Computed values

Compound; Space group; Theory; Remark; Energy relative to the composition-weighted average of Ca3MgO4 and Sr3MgO4 in their Cmmm forms [meV/atom]
Sr2CaMgO4; Cmmm; PBEsol; doubtful: the cell and its end members may not have kept one structure; 58.55